Computed values

When B20 CoSi (biaxial ε_∥ = +2.4%, (001) plane) is calculated with DFT (PBEsol), the calculated band gap is 0.00 eV.
When Zn4GeSiO8 (P3m1) is calculated with HSE06@PBE, the calculated smallest direct gap is 3.826 eV.
When WMoN2 (Cm) is calculated with DFT (r2SCAN), the volume is 10.1 Å³ per atom.
When NiAgCu (P3m1) is calculated with EAM (force field), the bulk modulus is 117 GPa.
We ran MACE-MPA-0 (machine-learned potential) on TiSiO4 (P21/c) and found that its formation energy is -2.93 eV per atom.
We ran MACE-MPA-0 (machine-learned potential) on BaSrZr2O6 (I-42m) and found that its formation energy is -3.38 eV per atom.
We ran r2SCAN+rVV10 on MgGe2SiO5 (P3m1) (remark: doubtful: the gap is so narrow that the bands may be inverted) and found that its hole mass (harmonic mean over directions) is 1.894 m_e.
When Sn2GeSiO8 (Cmmm) (-3% axial strain in the [010] direction) is calculated with DFT-LDA, the electron effective mass is 0.24 electron masses.
When GeSi7 (P-43m) is calculated with PET-OMAD-S (machine-learned potential), the formation energy is 0.00 eV per atom.
We ran DFT (PBE) on CuAlCr4S8 (F-43m) and found that its volume is 17.7 Å³ per atom.
We ran DFT (r2SCAN) on Si4GeC3 (P-43m) (-1% axial strain in the [111] direction) and found that its calculated band gap is 0.00 eV.
When LaCa (P4/mmm) is calculated with DFT (PBEsol), the volume is 37.1 Å³ per atom.
When Sc3In2AlN6 (P3m1) ((0001)-plane biaxial strain: +1.5%, cell clamped out of plane) is calculated with optB88-vdW, the calculated smallest direct gap is 1.379 eV.
When BiSbTe2 (P3m1) (+2.4% axial strain in the [1-100] direction) is calculated with PBE+D3(BJ), the lattice constant a is 4.364 Å, the lattice constant c is 24.54 Å, the density is 7.325 g/cm³, the mean distance to the nearest neighbour is 3.053 Å, the shortest distance from Bi to its first shell of neighbours is 2.995 Å and the longest distance from Bi to its first shell of neighbours is 3.276 Å.
When Al3As2Sb (I-4m2) is calculated with DFT (PBE), the lowest optical phonon at the zone centre (negative if imaginary) is 71.34 cm⁻¹.
We ran DFT (r2SCAN) on Sn3Si4C5Ge2 (Cm) (at 1.5 GPa) and found that its density of states within about 0.4 eV of the Fermi level is 0.155 states/eV per atom.